DFT results

K3ClI2 in P-3m1, trigonal was studied in LDA, where its computed largest energy gap near the Fermi level equals 3.479 eV and its computed HOMO-LUMO gap equals 3.479 eV.

Within PET-MAD-S 1.6 (machine-learned potential), TiHfH4 in R-3m, rhombohedral (remark: without LO-TO splitting) is found to have a highest-frequency Γ mode without LO–TO splitting of 1377 1/cm.